Simulation summary

HSE06 run on triclinic YCuW2O8 in P-1 finished: calculated minimum vertical gap between the valence and conduction bands = 2.56 eV
r2SCAN run on ReCoOsIr5 in P4/nmm finished: enthalpy of formation = -0.04 eV/atom
PBE run on RbFeO2 in I-42d finished: calculated electronic band gap = 1.64 eV
r2SCAN run on orthorhombic Ta2N (ditantalum nitride) in Pbcn, NM calculation finished: enthalpy of formation = -1.03 eV/atom [measured: Ta2N (phase not stated): formation enthalpy = -270.3 kJ/mol (298.15 K)]
HSE06 run on Mg3HgSe4 in P-43m finished: calculated minimum vertical gap between the valence and conduction bands = 2.33 eV
r2SCAN run on hexagonal RbCdSb in P63/mmc finished: optical dielectric constant calculated with r2SCAN = 10.71
r2SCAN run on tetragonal Ta5Sb4 in I4/m finished: magnetization M = 0.00 μB per atom
r²SCAN+rVV10 with independent particles and HSE06's gap, at long wavelengths run on orthorhombic Cs2CuVS4 in Fddd, gap: HSE06, wavelength: 589, thickness: 500 finished: zero-frequency IPA refractive index n(0) = 2.21, static birefringence Δn (IPA) = 0.258
r2SCAN run on tetragonal CsSr2H5 in I4/mcm finished: magnetization M = 0.00 μB per atom
r2SCAN run on monoclinic Li5V3O8 in C2 finished: volume = 8.5 A^3/atom
PBE run on YFe4 in I4/mmm finished: mass per unit volume = 7.03 g cm⁻³, crystal binding energy relative to isolated atoms = 4.75 eV/atom, N(E_F) = 0.69 per eV per atom
HSE06 run on Sr2AuAs in Fm-3m finished: calculated minimum vertical gap between the valence and conduction bands = 1.07 eV